Compound & Space group & Method & θ$_D$^el [K] \\
\hline
Ga$_3$PSb$_2$ & Imm2, #44 & PET-OMAD-S (machine-learned potential) & 278.0 \\